Calculated properties

atomic B adlayer on Ni(111), 0.85 nm² cell by optB88-vdW//rev-vdW-DF2 (remark: not checked against measurements) → ΔE_f per adsorbate at 1.2 nm^-2 vs. BH₃(g) and H₂(g), mean -0.95 eV, ΔE_f per adsorbate at 23.6 nm^-2 vs. BH₃(g) and H₂(g), mean -0.95 eV
diamond cubic Si in Fd-3m, Ir on Si's site, neutral, 1 unpaired electron by GGA-PBEsol (remark: rough, as its electronic state depends on the k-points) → Ir self-force constant along the softest principal axis 17.5 eV/Å², on-site IFC of Ir (intermediate axis) 17.5 eV/Å², Ir self-force constant along the stiffest principal axis 19.6 eV/Å²
4H-SiC in P6₃mc, substitutional chromium on the silicon site, on the 2b site with 4 C neighbours at a mean 1.89 Å by r²SCAN with HSE06 band edges (remark: a charge may not be stable; this method missed its lab check) → maximum stable charge state, q_max 2 e
α-Al₂O₃, substitutional erbium on the aluminum site, neutral, 1e20 defects/cm³ by r²SCAN + T-matrix and Boltzmann transport (remark: this method missed its lab check; may not be converged in the phonon mesh) → κ_L (⊥ c, 300 K) 25.9 W/mK, phonon thermal conductivity parallel to the c-axis at T = 300 K 26.9 W/mK
reaction SiH3N(CH3)2* → N(CH3)2* + SiH3* on Si-terminated IrSi(011) (axes b < a < c) precovered with 3.8 PF3 per nm², 1.57 nm² cell by optB88-vdW//rev-vdW-DF2 (remark: the same calculation in rev-vdW-DF2 missed its lab check on clean surfaces' barriers; only an estimate, as no saddle converged) → forward activation barrier from the adsorbed reactant 1.49 eV, E_TS − E(gas-phase reactant) 0.62 eV
ferroelectric Pca2_1 Hf₀.₅Zr₀.₅O₂(001) film sandwiched between Ir(110) electrodes under short-circuit conditions, 8 cation planes thick, ordered alloy, fcc Ir strained to fit the film, abrupt single-domain model, polarization counted from cubic fluorite, polarized from bottom to top, with one O vacancy in the outermost layer at the top interface, one per 79 Å², neutral cell by r²SCAN+rVV10 (remark: not checked against measurements) → post-relaxation distance from the vacant lattice site to the closest Zr 2.12 Å, post-relaxation distance from the vacant lattice site to the closest O 1.95 Å, post-relaxation distance from the vacant lattice site to the closest Ir 2.26 Å, post-relaxation distance from the vacant lattice site to the closest Hf 1.71 Å
reaction HfCl₄(g) + SiH₂Cl₂(g) → Hf(SiHCl₂)Cl₃(g) + HCl(g) by ωB97M-V//ωB97X-D3(BJ) (remark: not checked against measurements) → reaction enthalpy ΔH_r (298 K) 194.0 kJ/mol, ΔG_r at 1 bar and 100 °C 194.1 kJ/mol, ΔG_r at 1 bar and 200 °C 194.7 kJ/mol, ΔG_r at 1 bar and 300 °C 195.2 kJ/mol, ΔG_r at 1 bar and 400 °C 195.8 kJ/mol
wurtzite GaN, interstitial nitrogen, net spin 2 μB at charge +1 and 1 μB at charge 0 by r²SCAN (remark: such barriers missed their lab check, and real ones can be far lower) → Marcus-theory energy barrier to electron capture, initial charge +1 0.00 eV, activation barrier for capture of a hole at charge 0, Marcus model 0.10 eV